First-principles data

transition-state theory on r2SCAN+rVV10 predicts that a lone Co adatom on the Ni-alloyed Cu(100) surface, with Ni in 25% of top-layer sites (remark: not checked against measurements; the added element's arrangement is assumed) has a rate per path of hopping in the easiest direction (25 °C) of 0.041 s⁻¹, a rate per path of hopping in the easiest direction (100 °C) of 26 s⁻¹, a rate per path of hopping in the easiest direction (250 °C) of 42000 s⁻¹ and a rate per path of hopping in the easiest direction (400 °C) of 2.5e+06 s⁻¹.

transition-state theory on PBEsol with r2SCAN+rVV10's prefactor gives one Ru ad-atom on Ru(0001) covered by 1.0 ML of pseudomorphic Pt (remark: not checked against measurements; the added element's arrangement is assumed) a rate per path of hopping in the easiest direction (25 °C) of 4.7e+09 s⁻¹, a rate per path of hopping in the easiest direction (100 °C) of 1.6e+10 s⁻¹ and a rate per path of hopping in the easiest direction (250 °C) of 6.1e+10 s⁻¹.